DFT results

surface reaction between Zn(C2H5)* and MoO2Br2* giving Zn(C2H5)Br* and MoO2Br* on molybdenum (110) by harmonic transition-state theory on r2SCAN+rVV10//rev-vdW-DF2 (remark: the same calculation in rev-vdW-DF2 missed its lab check on barriers; only an estimate, as no saddle converged; a reactant or product has no intact minimum) -> log10 of the forward rate constant in s⁻¹ (200 °C, per site at unit coverages) -2.0, log10 of the forward rate constant in s⁻¹ (300 °C, per site at unit coverages) 0.4, log10 of the forward rate constant in s⁻¹ (400 °C, per site at unit coverages) 2.1